DFT (PBEsol) run on Ta5Ag3 (space group C2/m, No. 12) finished: density of states within about 0.2 eV of the Fermi energy = 0.846 states/eV per atom
PET-OMat-S (machine-learned potential) run on YSc3Sb3Te (space group Immm, No. 71), ordered Immm structure with 50% unlike-atom pairs finished: arithmetic mean of the Voigt and Reuss shear moduli = 32.50 GPa, polycrystalline Young's modulus (Hill) = 82.87 GPa, highest Γ-point phonon frequency of the simulation cell = 201.8 cm^-1, energy difference ΔE with respect to the Amm2 ordered configuration = 14.55 meV atom⁻¹, Poisson's ratio (Hill) = 0.275, vL (polycrystal) = 4.341 km s⁻¹
DFT (r2SCAN) run on Li5NCl2 (space group Immm, No. 71) finished: enthalpy of formation = -1.29 eV/atom
DFT (PBEsol) run on In4Al3P6Sb (space group R3m, No. 160), using the In4Ga3P6Sb cell parameters finished: CBM effective mass = 0.10 m₀
r2SCAN-L run on CdGeTeO6 (space group P312, No. 149) finished: atomic volume = 12.1 A^3/atom
MACE-MPA-0 (machine-learned potential) run on AlRuO3 (space group Pm-3m) finished: vL (polycrystal) = 5.979 km s⁻¹, polycrystalline transverse sound velocity = 1.735 km s⁻¹, Debye temperature derived from elastic moduli = 258.2 K
hybrid DFT (HSE06) run on RuCo6Ag3 (space group P3m1, No. 156), +3.6% [1-100] uniaxial strain, lateral dimensions fixed finished: density of states within about 0.2 eV of the Fermi energy = 0.325 states/eV per atom, spin polarisation in the vicinity of the Fermi level = -25.48 %, maximum local spin moment = 2.404 Bohr magnetons
MACE-MPA-0+D3(BJ) (machine-learned potential) run on orpiment (As2S3) (space group P21/c), -3.6% uniaxial strain along [001] (remark: doubtful: it relaxed to a cell whose proportions differ from the given one's by over 8%) finished: strain-induced change in total energy = 7.794 meV atom⁻¹, uniaxial tensile stress (negative in compression) = -2.957 GPa